{"formula": "triclinic copper tungstate", "xc": "DFT-LDA", "bulk modulus B_0 [GPa]": 133, "experiment": "bulk modulus 139 GPa"}